Within r²SCAN, W_i in amorphous GeS2 (Fermi level at the middle of the band gap) (remark: not checked against measurements; a learned potential made the glass; no lower charge was tried; the guest binds to a flaw of the glass in some cells) is found to have a most stable charge state of 0.00 e. Within DD-PBE0 on r²SCAN geometries, an additional silver atom in an amorphous Si-rich SiN:H matrix with 13 atomic percent hydrogen (Fermi level at the middle of the band gap) (remark: not checked against measurements; the glass is a bond-switching model; no lower charge was tried) is found to have a most stable charge state of -1 e.